Calculated properties

Task: estimate the PBEsol result for NbCuSn (P63/mmc).
Answer: ΔE_f -0.04 eV/atom

Q: What does GAM give for CeCuGe (P6_3/mmc, No. 194) (remark: doubtful: it relaxed to a cell whose proportions differ from the given one's by over 8%)?
A: The ΔE_f is -0.43 eV/atom.

Q: What does r2SCAN give for Mg2RuIn (P6_3/mmc, No. 194)?
A: The ΔE_f is -0.08 eV/atom.

Q: What does PBEsol give for BePb2S3 (Immm, No. 71)?
A: The ΔE_f is -0.43 eV/atom.

Q: What does HSE06 give for AgCuAl6 (Fm-3m)?
A: The ΔE_f is 0.02 eV/atom.

Task: estimate the SCAN result for MgYNO (P4/mmm, No. 123).
Answer: ΔE_f -2.38 eV/atom

Task: estimate the PBEsol+D3(BJ) result for Sn3H12GaN (R3m) (remark: doubtful: it includes the strain energy of another functional's geometry).
Answer: ΔE_f 0.16 eV/atom

Q: What does r2SCAN give for MgSn2HgS4 (P2/m, No. 10)?
A: The ΔE_f is -0.59 eV/atom.

Task: estimate the r²SCAN-L result for SnAs2S2Te2 (R3m) (remark: doubtful: it includes the strain energy of another functional's geometry).
Answer: ΔE_f -0.05 eV/atom

Q: What does HSE06 give for Ti5Ag (Cmmm, No. 65) (remark: doubtful: it includes the strain energy of another functional's geometry)?
A: The ΔE_f is 0.11 eV/atom.

Task: estimate the r2SCAN result for CdGa4P4S (R3m, No. 160).
Answer: ΔE_f -0.57 eV/atom

Task: estimate the SevenNet-l3i5 (machine-learned potential) result for Cs3TeO3F3 (R3, No. 146).
Answer: ΔE_f -1.99 eV/atom

Task: estimate the PET-OMat-S (machine-learned potential) result for Hf4GeSn3 (P-43m).
Answer: ΔE_f 0.67 eV/atom

Q: What does WC give for TiNbN2 (Pmm2, No. 25) (remark: doubtful: it includes the strain energy of another functional's geometry)?
A: The ΔE_f is -1.42 eV/atom.

Q: What does WC give for Sc2HfIn3 (P4/mmm, No. 123)?
A: The ΔE_f is -0.39 eV/atom.

Q: What does MS-B86bl give for W3Ti (Pm-3n, No. 223)?
A: The ΔE_f is 0.09 eV/atom.

Task: estimate the BEEF-vdW result for Cd2Zn2SeS3 (C2, No. 5).
Answer: ΔE_f -0.74 eV/atom

Task: estimate the SCAN+rVV10 result for CrRh2 (P6_3/mmc, No. 194).
Answer: ΔE_f -0.03 eV/atom

Task: estimate the HSE06 result for TaPdGe (P-62m, No. 189) (remark: doubtful: it includes the strain energy of another functional's geometry).
Answer: ΔE_f -0.46 eV/atom

Q: What does r2SCAN give for In4Al3N6As (R3m, No. 160)?
A: The ΔE_f is -0.46 eV/atom.

Q: What does HSE06 give for Sn4PbSeTe4 (R3m)?
A: The ΔE_f is -0.33 eV/atom.

Q: What does r2SCAN give for Ti2Cr (Cmcm, No. 63)?
A: The ΔE_f is 0.16 eV/atom.

Q: What does PBEsol+D3 give for Al7P4Sb3 (R3m, No. 160) (remark: doubtful: it includes the strain energy of another functional's geometry)?
A: The ΔE_f is -0.29 eV/atom.

Task: estimate the MACE-MPA-0 (machine-learned potential) result for LiAgGa2S4 (I-4, No. 82).
Answer: ΔE_f -0.78 eV/atom

Q: What does LDA give for Y4SiGe3O14 (Pm, No. 6) (remark: doubtful: it includes the strain energy of another functional's geometry)?
A: The ΔE_f is -3.05 eV/atom.

Q: What does rev-vdW-DF2 give for Mg6In2N (Fm-3m)?
A: The ΔE_f is -0.29 eV/atom.

Q: What does mBEEF give for CdPbSSe (R3m, No. 160) (remark: doubtful: it includes the strain energy of another functional's geometry)?
A: The ΔE_f is -0.53 eV/atom.

Task: estimate the PBEsol result for Mg2AlNbO6 (Fm-3m).
Answer: ΔE_f -2.47 eV/atom

Q: What does WC give for InNi2Ga (P4/mmm, No. 123)?
A: The ΔE_f is -0.28 eV/atom.

Q: What does PBEsol give for Na2SrSiO4 (I-42m)?
A: The ΔE_f is -2.51 eV/atom.

Task: estimate the r2SCAN result for Cd3ZnS2Se2 (P3m1, No. 156).
Answer: ΔE_f -0.80 eV/atom

Task: estimate the LDA result for Sn2SiSe6 (R-3, No. 148) (remark: doubtful: it includes the strain energy of another functional's geometry).
Answer: ΔE_f -0.32 eV/atom